{"formula": "AlGaAs2 (110)–ZrSi interface", "xc": "r²SCAN", "specific interface energy γi [J m-2]": 0.33}
{"formula": "monolayer HfNI stacked on monolayer HfNCl", "xc": "HSE06 with r²SCAN's spin-orbit shift", "calculated band gap of the bottom layer [eV]": 3.373, "calculated band gap of the top layer [eV]": 1.367}
{"formula": "AlGaN2 (000-1)–Zr2Cu interface", "xc": "r²SCAN", "specific interface energy γi [J m-2]": -1.07}
{"formula": "P42/mmc PtS (101) with a Fm-3m Pb (100) overlayer", "xc": "r²SCAN+rVV10 with HSE06 band edges", "remark": "this method failed a lab check: a barrier's change between two metals on one substrate", "n-type barrier height [eV]": 0.81, "p-type barrier height [eV]": 0.75}